## Ag3TaTe4 (space group P-43m), (310) surface
r2SCAN meta-GGA results
remark: may be polar
E_surf: 0.39 J/m²